Computed values

La₆Ir₃Au [No. 11]
functional: DFT-r2SCAN
C11: 75.8 GPa
C12: 47.0 GPa
C13: 42.1 GPa
C22: 94.8 GPa
C23: 43.9 GPa
C33: 67.9 GPa

CsTi2Cl7 [P21/m]
functional: r2SCAN+U+rVV10
C46: 1.3 GPa

hexagonal tungsten(VI) oxide [No. 191]
functional: DFT-r2SCAN
C11: 406 GPa
C12: 96.3 GPa
C13: 35.6 GPa
C33: 614 GPa
C44: 64.8 GPa

Ba₄TiN₄ [No. 2]
functional: DFT-r2SCAN
C11: 98.4 GPa
C12: 39.1 GPa
C13: 48.8 GPa
C22: 85.7 GPa
C23: 49.8 GPa
C33: 96.4 GPa

Cu₂Mn(AsO₄)₂ [No. 2]
functional: r2SCAN+U
C24: 3.0 GPa
C25: -3.9 GPa
C26: 4.1 GPa
C34: 30.4 GPa
C35: 16.9 GPa
C36: 3.8 GPa

NiRuSi₂ [No. 4]
functional: DFT-r2SCAN
C44: 120 GPa
C55: 116 GPa
C66: 116 GPa
C15: 23.8 GPa
C25: -9.9 GPa
C35: 9.5 GPa

Ti₂NbC₂ [No. 15]
functional: DFT-r2SCAN
C46: 22.9 GPa

Mg2MnRhAs2 [Ibam]
functional: DFT-r2SCAN
C44: 40.8 GPa
C55: 29.8 GPa
C66: 47.3 GPa

distorted perovskite strontium hafnium sulfide
functional: DFT-r2SCAN
C44: 35.9 GPa
C55: 50.5 GPa
C66: 48.3 GPa

Ti₃V₂O₉ [No. 15]
functional: r2SCAN+U
C11: 378 GPa
C12: 150 GPa
C13: 142 GPa
C22: 378 GPa
C23: 150 GPa
C33: 338 GPa

SnTe5 [P2/m]
functional: r2SCAN+rVV10
C44: 17.5 GPa
C55: 39.1 GPa
C66: 11.6 GPa
C15: 3.9 GPa
C25: -19.1 GPa
C35: 13.6 GPa

CaZr₂IrO₈ [No. 65]
functional: DFT-r2SCAN
C44: 57.0 GPa
C55: 86.8 GPa
C66: 27.0 GPa

Sr3CaLa2Te6 [C2/m]
functional: r2SCAN+rVV10
C44: 49.2 GPa
C55: 21.3 GPa
C66: 17.8 GPa
C15: 13.6 GPa
C25: -7.9 GPa
C35: -6.1 GPa

CaY2Cu3 [P4/mmm]
functional: DFT-r2SCAN
C11: 102 GPa
C12: 38.9 GPa
C13: 38.4 GPa
C33: 103 GPa
C44: 28.0 GPa
C66: 36.6 GPa

C₁₆H₂₈Mg₃N₂O₂₄ [No. 2]
functional: r2SCAN+rVV10
C11: 40.5 GPa
C12: 20.6 GPa
C13: 18.8 GPa
C22: 136 GPa
C23: 17.7 GPa
C33: 69.6 GPa

Sr2Sn3Ge [Pmm2]
functional: DFT-r2SCAN
C44: 5.3 GPa
C55: 9.8 GPa
C66: 24.6 GPa

Cu₃ZnTe₄ [No. 215]
functional: DFT-r2SCAN
C11: 44.4 GPa
C12: 34.2 GPa
C44: 15.0 GPa

C7H11NO4S [P-1]
functional: r2SCAN+rVV10
C24: 2.1 GPa
C25: -0.6 GPa
C26: 6.8 GPa
C34: -3.7 GPa
C35: 0.9 GPa
C36: 3.0 GPa

Lu₄(Te₄O₁₀)(SO₄)₄ [No. 2]
functional: DFT-r2SCAN
C24: -1.6 GPa
C25: -4.1 GPa
C26: 14.4 GPa
C34: -8.3 GPa
C35: -5.4 GPa
C36: 9.2 GPa

MnFe(BO3)2 [P-1]
functional: r2SCAN+U
C45: -3.2 GPa
C46: -2.1 GPa
C56: -21.7 GPa

strontium yttrium niobate (Sr₂YNbO₆) [No. 12]
functional: DFT-r2SCAN
C44: 65.9 GPa
C55: 86.3 GPa
C66: 53.0 GPa
C15: 6.0 GPa
C25: -16.2 GPa
C35: -20.9 GPa

CuN4O10 [P21/m]
functional: r2SCAN+rVV10
C46: -5.5 GPa

La₂Pt₄Ga₃Si [No. 115]
functional: DFT-r2SCAN
remark: elastically unstable
C11: 180 GPa
C12: 72.8 GPa
C13: 130 GPa
C33: 173 GPa
C44: 49.5 GPa
C66: -13.5 GPa

Pt2AgZn6 [C2/m]
functional: DFT-r2SCAN
C11: 179 GPa
C12: 134 GPa
C13: 100 GPa
C22: 170 GPa
C23: 122 GPa
C33: 184 GPa

In₂SnSe₅ [No. 1]
functional: r2SCAN+rVV10
C11: 53.5 GPa
C12: 9.5 GPa
C13: 17.1 GPa
C22: 20.1 GPa
C23: 12.7 GPa
C33: 43.5 GPa

SrAs [No. 189]
functional: r2SCAN+rVV10
C11: 79.6 GPa
C12: 32.2 GPa
C13: 24.8 GPa
C33: 79.8 GPa
C44: 30.4 GPa

C₂₈H₃₂N₂Si₂ [No. 2]
functional: r2SCAN+rVV10
C11: 18.2 GPa
C12: 10.5 GPa
C13: 8.0 GPa
C22: 21.8 GPa
C23: 10.4 GPa
C33: 13.3 GPa

silver hexafluorotantalate (AgTaF₆) [No. 148]
functional: DFT-r2SCAN
C11: 17.6 GPa
C12: 3.4 GPa
C13: 10.3 GPa
C33: 19.4 GPa
C44: 10.9 GPa
C14: -5.8 GPa

Ir₂Al₈Ge [No. 12]
functional: DFT-r2SCAN
C46: 0.5 GPa

ZrSnO₄ [No. 119]
functional: DFT-r2SCAN
C11: 320 GPa
C12: 98.0 GPa
C13: 136 GPa
C33: 230 GPa
C44: 25.8 GPa
C66: 37.3 GPa

Ti3VZn2 [P4/mmm]
functional: DFT-r2SCAN
C11: 144 GPa
C12: 110 GPa
C13: 103 GPa
C33: 158 GPa
C44: 96.3 GPa
C66: 83.1 GPa

Nd₃Cu₄Sn₄ [No. 71]
functional: DFT-r2SCAN
C11: 158 GPa
C12: 60.5 GPa
C13: 47.3 GPa
C22: 141 GPa
C23: 38.4 GPa
C33: 163 GPa